Formula  Space group  System  Method  Remark  Isotropic ⁸⁹Y hyperfine coupling a [MHz]  Axial ⁸⁹Y hyperfine coupling b (A∥ = a + 2b) [MHz]
cubic Y2O3  Ia-3  Cl on O's site, charge -1, spin 1, about C1 symmetry, nucleus: Y with 6 O at 2.23 to 2.37 Å, 3.53 Å from the atom with the most spin, mean of 2 alike  PBEsol on HSE06 geometries  hardly checked against measurements for such a metal; the orbital term is left out, and may be large; the isotropic part lacks core polarization  -13.0  -1.55